Calculated properties

When ZnTiCSe (space group R3m) is calculated with SevenNet-l3i5 (machine-learned potential), the shear modulus (Hill average) is 16.05 GPa, the Young's modulus (Hill average) is 43.15 GPa, the elastic constant C11 is 71.87 GPa, the elastic constant C12 is 40.01 GPa, the elastic constant C13 is 30.14 GPa and the elastic constant C33 is 71.42 GPa.
When La2YTaO7 (space group Cmmm) is calculated with SevenNet-0+D3(BJ) (machine-learned potential), the shear modulus (Hill average) is 66.99 GPa, the Young's modulus (Hill average) is 172.8 GPa, the Poisson's ratio (Hill average) is 0.290, the longitudinal speed of sound in a polycrystal is 5.785 km/s, the transverse speed of sound in a polycrystal is 3.147 km/s and the elastic Debye temperature is 426.5 K.